Computed values

Crystal; Symmetry; Case; Method; Remark; Result
Ti₂TaVC₄; P2/m; -; r²SCAN; -; density of states within about 0.2 eV of the Fermi level 0.363 states/eV per atom
Hf₂TiSe₄Te₂; P3m1; -; HSE06+D3(BJ); -; density of states within about 0.2 eV of the Fermi level 0.165 states/eV per atom
Cu₅Pd; R32; -; r²SCAN; -; density of states within about 0.2 eV of the Fermi level 0.324 states/eV per atom
Pt₃Pb; Pm3̄m; at the lattice parameters of Pt₃Al; rSCAN; -; "density of states within about 0.2 eV of the Fermi level 0.238 states/eV per atom; mean Fermi velocity 3.666 10⁵ m/s"
BaAg₂Si₂; I4/mmm; under biaxial strain of +2% in the (110) plane; HSE; -; "density of states within about 0.2 eV of the Fermi level 0.311 states/eV per atom; energy relative to the unstrained cell 7.198 meV/atom; mean in-plane stress, positive in tension 2.456 GPa"
SrRuIrAs2; I-4m2; -; r2SCAN+SOC; -; density of states within about 0.2 eV of the Fermi level 0.347 states/eV per atom
Zr₂Ti₂GeSi; P4mm; under biaxial strain of +1% in the (001) plane; AM05; -; "density of states within about 0.2 eV of the Fermi level 0.872 states/eV per atom; energy relative to the unstrained cell 3.085 meV/atom; mean in-plane stress, positive in tension 2.680 GPa"
Ta₂NbB₄; Immm; -; HSE; -; density of states within about 0.2 eV of the Fermi level 0.233 states/eV per atom
TaPd5; Cmmm; -; PBEsol+SOC; -; density of states within about 0.2 eV of the Fermi level 0.536 states/eV per atom
YCo2P2; I4/mmm; -; LDA (VWN); -; "density of states within about 0.2 eV of the Fermi level 0.567 states/eV per atom; spin polarisation near the Fermi level -17.44 %; largest spin moment on one atom 0.598 μB"
NbMoS₂Se₂; P6̄m2; -; r2SCAN+rVV10+SOC; -; density of states within about 0.2 eV of the Fermi level 0.524 states/eV per atom
GeSiC; P3m1; at 3 GPa; GFN1-xTB (tight binding); -; density of states within about 0.2 eV of the Fermi level 0.193 states/eV per atom
NbRe₃; P4₂/mmc; -; GGA-PBEsol; -; density of states within about 0.2 eV of the Fermi level 0.855 states/eV per atom
CaMoAsO₆; P312; at the lattice parameters of BaMoAsO₆; HSE; -; density of states within about 0.2 eV of the Fermi level 0.241 states/eV per atom
Sc₃Ag₂Al; P3̄m1; -; DFT-LDA; -; density of states within about 0.2 eV of the Fermi level 0.793 states/eV per atom
TiNbVBi; I4/mmm; under biaxial strain of +1% in the (100) plane; r²SCAN; -; "density of states within about 0.2 eV of the Fermi level 0.707 states/eV per atom; energy relative to the unstrained cell 2.503 meV/atom; mean in-plane stress, positive in tension 2.219 GPa"
CrAl₃; I4/mmm; -; r²SCAN; not the ground state; "density of states within about 0.2 eV of the Fermi level 0.424 states/eV per atom; mean Fermi velocity 4.877 10⁵ m/s; spin polarisation near the Fermi level -22.13 %; largest spin moment on one atom 2.460 μB"
ordered Sn₀.₅Ge₀.₅; Cmcm; at the lattice parameters of AlGe; r²SCAN; -; "density of states within about 0.2 eV of the Fermi level 0.409 states/eV per atom; mean Fermi velocity 12.17 10⁵ m/s; Drude plasma energy (mean over directions) 9.701 eV; resistivity times mean free path, ρλ (mean over directions) 7.675 10⁻¹⁶ Ω m²"
Sc₂NbZn; P4/mmm; (100) plane strained biaxially by -3.6%, remaining dimensions unchanged; r²SCAN; -; "density of states within about 0.2 eV of the Fermi level 0.784 states/eV per atom; mean Fermi velocity 3.398 10⁵ m/s; energy relative to the unstrained cell 37.33 meV/atom; mean in-plane stress, positive in tension -9.085 GPa"
Ag₂Sb; Fm3̄m; -; HSE; -; "density of states within about 0.2 eV of the Fermi level 0.332 states/eV per atom; mean Fermi velocity 10.67 10⁵ m/s"
Pt₄Sb; I4/m; -; DFT-LDA; -; density of states within about 0.2 eV of the Fermi level 0.910 states/eV per atom
ordered LaAl₀.₅Ga₀.₅; Amm2; -; HSE; -; "density of states within about 0.2 eV of the Fermi level 0.596 states/eV per atom; mean Fermi velocity 2.534 10⁵ m/s"
Hf2TaCN2; I4mm; -; GGA-PBEsol; -; "density of states within about 0.2 eV of the Fermi level 0.264 states/eV per atom; Drude plasma energy (mean over directions) 6.946 eV; Drude plasma energy (in the basal plane) 8.041 eV; Drude plasma energy (along c) 3.925 eV; resistivity times mean free path, ρλ (mean over directions) 9.113 10⁻¹⁶ Ω m²; resistivity times mean free path, ρλ (in the basal plane) 7.041 10⁻¹⁶ Ω m²"
ZrTaSi; I4/mmm; -; r²SCAN; -; density of states within about 0.2 eV of the Fermi level 0.471 states/eV per atom
LaIrSiP; P4/nmm; -; LAK; -; density of states within about 0.2 eV of the Fermi level 0.317 states/eV per atom
Heusler Co2MnSb; Fm-3m; at 1.5 GPa; HSE; -; "density of states within about 0.2 eV of the Fermi level 0.184 states/eV per atom; spin polarisation near the Fermi level 56.85 %; largest spin moment on one atom 3.857 μB"
Nb2CN; P63/mmc; -; HSE; -; density of states within about 0.2 eV of the Fermi level 0.303 states/eV per atom
Cu₂SnGaP₄; I4̄; at the lattice parameters of Cu₂SnSiP₄; BEEF-vdW; -; density of states within about 0.2 eV of the Fermi level 0.493 states/eV per atom
NbPdPt; I4mm; -; SCAN+rVV10; -; "density of states within about 0.2 eV of the Fermi level 0.436 states/eV per atom; mean Fermi velocity 4.772 10⁵ m/s"
BaIn₂; Imma; -; GGA-PBEsol; -; density of states within about 0.2 eV of the Fermi level 0.229 states/eV per atom
B₃AlAsSb₃; R3m; -; vdW-DF-cx; -; density of states within about 0.2 eV of the Fermi level 0.166 states/eV per atom
HfTiNbPd; P4mm; -; HISS+SOC; -; "density of states within about 0.2 eV of the Fermi level 0.683 states/eV per atom; mean Fermi velocity 4.928 10⁵ m/s"